When Ba$_2$CuAgO$_8$ (barium copper silver oxide) (space group P1) is calculated with LDA+U (remark: doubtful: it relaxed to a cell whose proportions differ from the given one's by over 8%), the ΔE$_{mix}$ vs. P$\bar{1}$ BaCuO$_4$ and P$\bar{1}$ BaAgO$_4$ is 4.775 meV atom⁻¹.